Ni(tmeda)Cl adsorbed on Al-terminated Ni2Al3(10-11) (tmeda: tetramethylethylenediamine) was studied in rev-vdW-DF2, where its shortest bond from adsorbate Ni to surface Al equals 2.34 Å, its shortest bond from adsorbate N to surface Al equals 2.27 Å, its shortest bond from adsorbate Cl to surface Al equals 2.32 Å, its Ni-N bond length within the adsorbate equals 2.11 Å, its longest C-N bond length within the adsorbate equals 1.50 Å and its C-C bond length within the adsorbate equals 1.52 Å.